{"compound": "CsSrAsTe3", "space_group": "P21/c", "method": "r²SCAN+rVV10", "formation energy [eV per atom]": -1.03}
{"compound": "Ca2MgBi2", "space_group": "Cmc21", "method": "r²SCAN+rVV10", "formation energy [eV per atom]": -0.90}